Calculated properties

- NbSi2C3 (No. 44): r2SCAN enthalpy of formation 0.0 eV atom⁻¹
- alpha-VBiPbO5: PBEsol (remark: without LO-TO splitting) highest-frequency Γ mode without LO–TO splitting 855 1/cm
- Tl3YAc2Te6 (No. 12), biaxial ε∥ = -1%, (010) plane: r2SCAN elastic strain energy 1.410 meV/atom, average in-plane stress (σxx + σyy)/2 (tensile > 0) -0.592 GPa
- Mo3NbS2Se6 (No. 156): r2SCAN+D3(BJ) (remark: without LO-TO splitting) highest-frequency Γ mode without LO–TO splitting 431 1/cm
- TiHfSi2O8 (No. 21): PBEsol lowest zone-center optical phonon frequency (negative if imaginary) 121.1 1/cm
- Pb5SnTe6 (C2/m): rev-vdW-DF2 enthalpy of formation -0.4 eV atom⁻¹
- RhO2F6 (No. 2), at p = 4 GPa: HSE06+D3(BJ) total magnetic moment per atom 0.1 μB/atom
- VCdCu2S2Se2 (No. 42): LDA total magnetic moment per atom 0.1 μB/atom
- Bi4AgNi (No. 123): r2SCAN+rVV10 volume 26 A^3/atom
- CuAg2SbSe4 (No. 82): r2SCAN+D3(BJ) volume 25 A^3/atom
- HgPtF6 (No. 148): LDA+U (remark: without LO-TO splitting) highest-frequency Γ mode without LO–TO splitting 606 1/cm
- Rh2Ta (No. 63), biaxial ε∥ = -2.4%, (010) plane: HISS computed band gap 0.0 eV